DFT results

C22H32NiO4P2S4 in P-1
functional: r2SCAN+rVV10
electron DOS mass mde: 14 m_e
electron effective density of states (Nc) at room temperature: 1.3e+21 per cm³
energy separation to the next conduction band: 1.09 eV
hole DOS mass mdh: 24 m_e
NV (300 K): 2.9e+21 per cm³
energy separation between the two highest valence bands: 0.03 eV